Computed values

MgLi₂GeTe₄ (I4̄, no. 82), -1% biaxial strain in the (001) plane by DFT (LDA) => energy relative to the unstrained cell 0.466 meV/atom, mean in-plane stress, positive in tension -0.253 GPa
CrCu3As2 (P-4m2) by DFT (LDA) => net moment 0.09 μB per atom
Cu₃AsS₄ (P4̄3m, no. 215), +2% uniaxial strain along [110] by DFT (r2SCAN) (remark: doubtful) => lowest optical phonon at the zone centre (negative if imaginary) 77.08 cm⁻¹
AgSb (Amm2) by MS-PBEl (remark: doubtful: it includes the strain energy of another functional's geometry) => energy of formation 0.14 eV per atom
AlCr₂B (P6₃/mmc, no. 194), -1.6% uniaxial strain along [11-20] by DFT (r2SCAN) => lattice constant c 12.69 Å, density 5.278 g/cm³, mean distance to the nearest neighbour 2.151 Å, shortest distance from Cr to its first shell of neighbours 1.994 Å, longest distance from Cr to its first shell of neighbours 2.006 Å, mean transverse strain 0.418 %
PdSe2Br2Cl4 (P-1), at 6 GPa by HSE06+D3 (remark: doubtful: the cells may differ in a second way, such as a distortion that only some of them made, so their differences needn't come from the stated change) => calculated band gap 2.33 eV
TaSr₂NO₃ (Cmcm, no. 63) by DFT-PBEsol => calculated smallest direct gap 0.979 eV
ZnCo₃C (Pm3̄m, no. 221) by DFT-PBEsol => volume 10.0 Å³ per atom
Ga₂Sc₂Y₃N₇ (R3̄m, no. 166) by DFT (r2SCAN) => mean electron mass 0.37 electron masses
InCaSeS (R3m, no. 160) by r2SCAN+SOC => volume 24.7 Å³ per atom
Nb₆VZr₅ (Imm2, no. 44) by DFT-PBEsol => density of states within about 0.4 eV of the Fermi level 1.493 states/eV per atom, energy of mixing from VNb and ZrNb in the Fd-3m structure 11.2 meV/atom
SnNaAs (P3m1, no. 156) by PET-MAD-S 1.6 (machine-learned potential) => shear modulus (Hill average) 18.55 GPa, Young's modulus (Hill average) 46.76 GPa, elastic constant C11 71.83 GPa, elastic constant C12 22.16 GPa, elastic constant C13 16.64 GPa, elastic constant C33 46.39 GPa